Calculated properties

* Ag2InScO4 [P-3m1], +2% biaxial strain in the (0001) plane: PBEsol average volume per atom 14.5 Å3/atom
* Hf$_3$N$_4$ [I$\bar{4}$3d]: LDA average volume per atom 14.8 Å3/atom
* semi-Heusler CuMnSb: PBE (remark: not the ground state) average volume per atom 18.8 Å3/atom
* HgMnAl4Se8 [F-43m]: PBEsol (remark: not the ground state) average volume per atom 22.1 Å3/atom